Task: estimate the PBEsol result for ZnPtSr in P4/nmm, tetragonal.
Answer: intrinsic resistivity at 300 K 14.4 μΩ-cm

Task: estimate the PBEsol result for Zr3C2N in P-3m1.
Answer: intrinsic resistivity at 300 K 11.6 μΩ-cm

Task: estimate the r2SCAN result for InAu3 in Pm-3m, cubic.
Answer: intrinsic resistivity at 300 K 17.9 μΩ-cm

Q: What does r2SCAN give for GaTi3 in I4/mmm, tetragonal?
A: The intrinsic resistivity at 300 K is 38.9 μΩ-cm.

Q: What does r2SCAN give for Co2YB2 in I4/mmm, tetragonal?
A: The intrinsic resistivity at 300 K is 12.5 μΩ-cm.

Task: estimate the r2SCAN result for MoTiRu2Si4 in Pm, monoclinic (remark: doubtful).
Answer: intrinsic resistivity at 300 K 152.3 μΩ-cm

Q: What does PBEsol give for NiLaSi2 in R3m, rhombohedral?
A: The intrinsic resistivity at 300 K is 39.8 μΩ-cm.

Q: What does r2SCAN give for Sc2SbTe in R-3m?
A: The intrinsic resistivity at 300 K is 24.8 μΩ-cm.

Task: estimate the PBEsol result for Sc2GeSe in R-3m, rhombohedral (in the Sc2GeS lattice).
Answer: intrinsic resistivity at 300 K 21.1 μΩ-cm

Q: What does PBEsol give for WAgNi4 in F-43m?
A: The intrinsic resistivity at 300 K is 44.5 μΩ-cm.

Q: What does PBEsol give for Mo3Ti in Cmcm, orthorhombic (in the TiV3 lattice)?
A: The intrinsic resistivity at 300 K is 5.6 μΩ-cm.

Q: What does r2SCAN give for MgZrPtAg in F-43m?
A: The intrinsic resistivity at 300 K is 42.0 μΩ-cm.

Q: What does r2SCAN give for InGaTe2 in P4/mmm (at 3 GPa)?
A: The intrinsic resistivity at 300 K is 22.8 μΩ-cm.

Q: What does r2SCAN give for PtTa in R-3m, rhombohedral?
A: The intrinsic resistivity at 300 K is 11.3 μΩ-cm.

Q: What does PBEsol give for SnCuPd2 in P4/mmm, tetragonal?
A: The intrinsic resistivity at 300 K is 9.9 μΩ-cm.

Q: What does r2SCAN give for ZnPdYGe2 in I-4m2, tetragonal?
A: The intrinsic resistivity at 300 K is 19.8 μΩ-cm.

Task: estimate the r2SCAN result for SnPd6Nb in P4/mmm, tetragonal.
Answer: intrinsic resistivity at 300 K 36.5 μΩ-cm

Q: What does PBEsol give for MoVC2 in R3m, rhombohedral?
A: The intrinsic resistivity at 300 K is 20.2 μΩ-cm.

Q: What does PBEsol give for GaCa2Sr in P4mm, tetragonal?
A: The intrinsic resistivity at 300 K is 34.4 μΩ-cm.

Task: estimate the r2SCAN result for GaIr3La2 in R-3m, rhombohedral.
Answer: intrinsic resistivity at 300 K 33.0 μΩ-cm

Task: estimate the PBEsol result for Zn2Pt4HfY in P-6m2, hexagonal.
Answer: intrinsic resistivity at 300 K 19.4 μΩ-cm

Task: estimate the r2SCAN result for LaLuS2 in R-3m.
Answer: intrinsic resistivity at 300 K 20.9 μΩ-cm

Task: estimate the PBEsol result for Ba2Cu3P in Pmm2 (on the lattice of Ba2Pd3P).
Answer: intrinsic resistivity at 300 K 37.1 μΩ-cm

Task: estimate the PBEsol result for Al3Ni2Ta in P4/mmm, tetragonal.
Answer: intrinsic resistivity at 300 K 14.1 μΩ-cm